First-principles data

* C3H6O in P21/c, at 1.5 GPa: rVV10 (remark: doubtful) conduction-band effective mass 3.08 mₑ
* WMoAs2Br2 in P3m1, -1% biaxial strain in the (0001) plane: rev-vdW-DF2 conduction-band effective mass 0.43 mₑ
* germanium disulfide (GeS2) in P42/nmc, P = 2 GPa: HSE06+D3 conduction-band effective mass 0.24 mₑ
* ordered Cd0.125Zn0.875O in P3m1: vdW-DF-cx conduction-band effective mass 0.13 mₑ
* PbAg2GeO4 in I222, at 4 GPa: vdW-DF-C09 conduction-band effective mass 0.70 mₑ
* Ga2S2Te in I41md, biaxially strained by -2% in the (110) plane: PBEsol conduction-band effective mass 0.36 mₑ
* ordered Al0.625Ga0.375N in C222, under uniaxial strain of -0.75% in the [100] direction: PBEsol conduction-band effective mass 0.33 mₑ
* RbAlSe2O8 in P-3m1, at 4 GPa: PBEsol+D3 conduction-band effective mass 0.48 mₑ
* ordered Al0.8Ga0.2As in I-4: LDA (remark: doubtful) conduction-band effective mass 0.31 mₑ
* chalcopyrite copper gallium sulfide, under uniaxial strain of -3% in the [110] direction: PBEsol conduction-band effective mass 0.12 mₑ [observed: unstrained CuGaS2 (I-42d): electron mass 0.13 m_e (phase-shift-difference)]
* ordered K0.5Li0.5Sn2Cl5 in I422: r2SCAN (remark: doubtful: the result may have an error that comes from the set-up or the analysis) conduction-band effective mass 0.54 mₑ
* NbHfBaNaO6 in F-43m: mBJ (remark: doubtful) conduction-band effective mass 0.69 mₑ
* ordered W0.25Mo0.75Se2 in P-6m2: HSE06+D3 conduction-band effective mass 0.52 mₑ
* GaAlTeSSe in Pc, +2.25% shear, axes [100] and [010]: PBEsol conduction-band effective mass 0.89 mₑ
* carbon disulfide (CS2) in Pbcn, P = 6 GPa: rVV10 conduction-band effective mass 0.76 mₑ
* ScGaN2 in Cm: LDA (remark: doubtful) conduction-band effective mass 0.27 mₑ
* AuRb2Cs3SbAs in R3m: mBJ conduction-band effective mass 0.64 mₑ
* ordered In0.4Al0.6As0.2P0.8 in R3m, under biaxial strain of +1.6% in the (0001) plane, other dimensions fixed: HSE06 conduction-band effective mass 0.35 mₑ
* IrSi4O10 in P4/ncc: r²SCAN+rVV10 (remark: doubtful) conduction-band effective mass 5.27 mₑ
* CdI2-type hafnium disulfide: LDA conduction-band effective mass 0.56 mₑ
* YYbO4 in Cm: TM (remark: doubtful) conduction-band effective mass 1.04 mₑ
* RuMg2H6 in Fm-3m, P = 6 GPa: HSE06 conduction-band effective mass 0.69 mₑ
* ordered Mg0.8Hg0.2Se in R-3m: r2SCAN conduction-band effective mass 0.32 mₑ
* BiBaK in F-43m: LAK conduction-band effective mass 0.20 mₑ